Formula; Case; Theory; Remark; Result
amorphous Al2O3 surface with an OH density of 7.2 nm⁻²; W(CO)6 adsorbed, 1.11 nm² cell; r²SCAN+rVV10; "not checked against measurements; includes a surface proton's move; one patch of a glass that a learned potential made; the slab has a lower form"; molecular adsorption energy (negative if bound) -0.81 eV
5-layer stack of BN in Ab Bc Ca Ab Ba stacking; sites lettered from the bottom, anions in capitals; r²SCAN+rVV10; not checked against measurements; "M-point conduction-band minimum (CBM) measured from the upper-surface vacuum level -1.197 eV; layer 1 contribution to the CBM (layers counted from the bottom) 1 %; layer 2 contribution to the CBM (layers counted from the bottom) 8 %; layer 3 contribution to the CBM (layers counted from the bottom) 25 %; layer 4 contribution to the CBM (layers counted from the bottom) 44 %; layer 5 contribution to the CBM (layers counted from the bottom) 22 %"
otherwise H-terminated 4H-SiC(0001) with bilayer steps; "reaction N2(g) → N2* (addition to dangling bonds; one N atom bonds to each site) at an atom of a step's edge and a top atom bonded to it (bare C and bare Si), 2.62 nm² cell"; r²SCAN+rVV10; -; "ΔZPE‡ (transition state minus adsorbed state) 0.03 eV; zero-point vibrational energy (ZPVE) correction to the TS energy, relative to the separated reactants 0.06 eV; change in the pre-reaction adsorption energy on including ZPE 0.04 eV; zero-point vibrational contribution to the energy of reaction, with the separated reactants as the zero of energy and the product as the final state 0.09 eV"
cubic diamond (carbon); vacancy–silicon defect pair (V_{C}–Si_{C}), in its lowest form at each charge; HSE06; -; "E(-/2-) - E_VBM 2.29 eV; pressure dependence of the (-1/-2) level above EV, d(ET − EV)/dP 1 meV/GPa; linear pressure coefficient of E_CBM − ε(-1/-2) 5 meV/GPa"
rutile niobium dioxide; r2SCAN structure; LAK + Boltzmann transport with a constant mean free path; "the same calculation in r2SCAN missed its lab check; the lattice has imaginary phonons at 295 K in one or more functionals; so anisotropic that a polycrystal's value can lie far from the mean"; "295 K Hall concentration (unsigned, from the mean Hall coefficient) 2.92 ×10²² cm⁻³; carrier Hall mobility normalised to a mean free path of 1 nm at 295 K 1.80 cm²/(V s)"
β-gallium oxide; nickel incorporated on the gallium sublattice, on the Ga site with 6 O neighbours at a mean 2.00 Å, net spin 0 μB at charge +1 and 1 μB at charge 0; HISS; such barriers missed their lab check, and real ones can be far lower; ΔEb for e⁻ capture (Marcus), initial charge state +1 1.98 eV
ZrBr3⁻ formation by electron attachment to gas-phase ZrClBr3 with loss of a neutral chlorine atom; -; CCSD(T)//ωB97X-D3(BJ); "not checked against measurements; a ground state's spin is unsure"; thermochemical threshold at 0 K 3.39 eV
metal-insulator-metal stack (monoclinic HfO2(001), Ti3AlC(001) electrodes); "O atom (bonded to 3 Hf at 1.99 to 2.12 Å; 3.0 Å from the defect's centre; 4.3 Å into the monoclinic HfO2(001) from the electrode's outer plane) at Al on Hf's site (2.8 Å into the monoclinic HfO2(001) from the electrode's outer plane) in a stack"; LAK ΔSCF on r²SCAN geometries; "atoms' shifts narrowly missed their lab check; one small model of the interface; the stack's own moments are left out; the shift's zero is unsure by a few tenths of an eV"; O 1s CLS vs. the average BE 3–5.5 Å from the metal in defect-free m-HfO2(001) -0.48 eV